Q: What does harmonic transition-state theory on RPBE//rev-vdW-DF2 give for the reaction Al(iPr-amd)(CH3)2* → Al(CH3)2* + iPr-amd* on Co(0001) (iPr-amd: N,N'-diisopropylacetamidinate) (remark: the barrier may be far too high, as the path may not begin at the reactant's lowest pose; only an estimate, as no saddle converged; the reactant is unbound in this method, so this means little)?
A: The log10 of the forward rate coefficient in s⁻¹ at 200 °C is -20.1, the log10 of the forward rate coefficient in s⁻¹ at 300 °C is -14.9 and the log10 of the forward rate coefficient in s⁻¹ at 400 °C is -11.2.

Task: estimate the PBEsol (partly with r²SCAN force constants) + T-matrix and Boltzmann transport result for C_N in aluminum nitride (1×10²⁰ cm⁻³ defects in the +5 charge state, C displaced on relaxation into an interstitial–vacancy-like pair, without phonon–carrier scattering) (remark: the same calculation in r2SCAN missed its lab check on dopants that give free carriers; the defect's scattering is probably a little low).
Answer: mean defect-induced phonon scattering rate at 2 THz 3.9 ns⁻¹, mean defect-induced phonon scattering rate at 3 THz 25 ns⁻¹, mean defect-induced phonon scattering rate at 4 THz 120 ns⁻¹, mean defect-induced phonon scattering rate at 6 THz 410 ns⁻¹, mean defect-induced phonon scattering rate at 8 THz 300 ns⁻¹ and mean defect-induced phonon scattering rate at 12 THz 240 ns⁻¹

Q: What does HSE06 on r²SCAN geometries give for an O atom (bonded to 3 Ga; 2.89 Å from the defect) at an O vacancy (charge +2; the missing O was bonded to 3 Ga; nearest metals Ga at 1.9 Å, Ga at 2.4 Å, Ga at 2.7 Å, Ga at 3.0 Å and Ga at 3.2 Å) in Ga2O3 with an amorphous structure (remark: such values missed their lab check; a learned potential made the glass)?
A: The ¹⁷O quadrupolar coupling constant C_Q is 6.33 MHz.

Q: What does r2SCAN give for V_O near the a-Al2O3/β-Ga2O3(-201) interface (6.0 Å into β-Ga2O3 from interface 1) (remark: one site in one model; the same calculation in HSE06 missed its lab check)?
A: The charge transition level (CTL) +2/0 with the β-Ga2O3 VBM set to zero is 2.28 eV.